3C-SiC (space group F-43m), Ta atom occupying a C lattice site, net charge +3, off-centre Ta in the optimised geometry, akin to an interstitial with an adjacent vacancy, scattering by mobile carriers omitted by PBEsol (partly with r2SCAN force constants) + T-matrix and Boltzmann transport (remark: the same calculation in r2SCAN missed its lab check on dopants that give free carriers; the defect's scattering is probably a little low; may not be converged in the phonon mesh; rough, as it's largely extrapolated to long waves) → kL (300 K, defect conc. 1e21 cm⁻³) 30.0 W m-1 K-1